DFT results

Formula & Space group & Case & Functional & Result \\
\hline
Rb$_{2}$PdRh$_{2}$S$_{4}$ & No. 69 & - & HSE06 & calculated bandgap 1.21 eV \\
C$_{20}$H$_{28}$N$_{6}$O$_{6}$ & No. 2 & - & r²SCAN+rVV10 & electron effective mass m$_{e}$* (8° off the b-axis) 1.1 m0; electron effective mass at 8° from the a axis 2.9 m0 \\
BaSr$_{2}$Np$_{3}$N$_{8}$ & No. 160 & 237Np Mössbauer effect & r2SCAN & Np isomer shift relative to NpAl$_{2}$ -45 mm/s \\
Ti3CoRh2 & P4/mmm & - & r2SCAN & Fermi-level DOS projected onto Ti 3d orbitals (per eV per Ti atom) 1.10; Fermi-level DOS projected onto Co 3d orbitals (per eV per Co atom) 0.26; Fermi-level DOS projected onto Rh 4d orbitals (per eV per Rh atom) 0.67 \\
CuGa5Te8 & C2 & - & r²SCAN+rVV10 & shear modulus of elasticity 23.2 GPa; Young's modulus (Y) 57.9 GPa; transverse contraction ratio 0.25; theoretical density 5.72 g/cm³; bulk modulus under hydrostatic loading 38.1 GPa; universal anisotropic index 0.68 \\
Ca2ZnIn5 & I4/mmm & - & r2SCAN & shear modulus of elasticity 29.4 GPa; Young's modulus (Y) 72.3 GPa; transverse contraction ratio 0.23; theoretical density 6.09 g/cm³; bulk modulus under hydrostatic loading 44.3 GPa; universal anisotropic index 0.09 \\
ordered Rb$_{0.5}$Na$_{0.5}$HgSb & No. 164 & - & r²SCAN+rVV10 & formation enthalpy -0.39 eV atom⁻¹ \\
Ti$_{12}$PtSn$_{3}$ & No. 47 & - & r2SCAN & formation enthalpy -0.42 eV atom⁻¹ \\
Nb$_{3}$RuIr$_{2}$ & No. 65 & - & r2SCAN & absorption cross section per unit volume of a small sphere in water from 400 to 700 nm 7.7 μm²/μm³; absorption cross section per unit volume of a small sphere in water from 700 to 1350 nm 6.2 μm²/μm³ \\
Y$_{2}$Zn$_{5}$Ga$_{3}$ & No. 72 & - & r2SCAN & absorption cross section per unit volume of a small sphere in water from 400 to 700 nm 14 μm²/μm³; absorption cross section per unit volume of a small sphere in water from 700 to 1350 nm 6.0 μm²/μm³ \\
Ca$_{2}$Au$_{6}$Ga & No. 164 & - & r2SCAN & interband contribution to ε$_{2}$ at 0.5 eV 67; interband contribution to ε$_{2}$ at 0.75 eV 54; interband contribution to ε$_{2}$ at 1 eV 45; interband contribution to ε$_{2}$ at 1.25 eV 32; interband contribution to ε$_{2}$ at 1.5 eV 29; interband contribution to ε$_{2}$ at 2 eV 13 \\
CsPu(AsO4)2 & P-3 & - & r2SCAN & nearest-neighbour bond length d(As–O) 1.63 Å; nearest-neighbour bond length d(Pu–O) 2.13 Å; nearest-neighbour bond length d(Cs–O) 3.24 Å \\
Ga3Ge & I4/mmm & - & r2SCAN & absorption cross section per unit volume of a small sphere in water from 400 to 700 nm 3.0 μm²/μm³; absorption cross section per unit volume of a small sphere in water from 700 to 1350 nm 1.0 μm²/μm³ \\
Ta2Fe5AlB2 & P4/mbm & - & r2SCAN & average Bader charge of Ta 1.35 e; average Bader charge of Fe -0.63 e; average Bader charge of Al 1.89 e; average Bader charge of B -0.74 e \\
ScCr$_{2}$B$_{4}$ & No. 71 & - & r²SCAN + SOC & magnetic anisotropy energy density 0.21 MJ/m³; magnetocrystalline energy 0.044 meV per magnetic atom \\
C$_{10}$H$_{12}$S$_{3}$ & No. 12 & - & r²SCAN+rVV10 & electron effective mass along b 3.6 m0; electron effective mass at 19° from the a axis 14 m0; electron effective mass along a direction 19° from the reciprocal axis c* 26 m0 \\